DFT results

amorphous InGaZnO4, Zn atom (bonded to 4 O; 3.98 Å from the defect) at an O vacancy holding two H (charge 0; as two H on metals; the missing O was bonded to 2 Ga and 1 Zn; nearest metals Ga at 1.7 Å, Ga at 1.9 Å, Zn at 2.0 Å, Zn at 3.8 Å and In at 3.9 Å) by r²SCAN (remark: such values missed their lab check; a learned potential made the glass) => quadrupole coupling C_Q of ⁶⁷Zn -12.0 MHz, field-gradient asymmetry η 0.36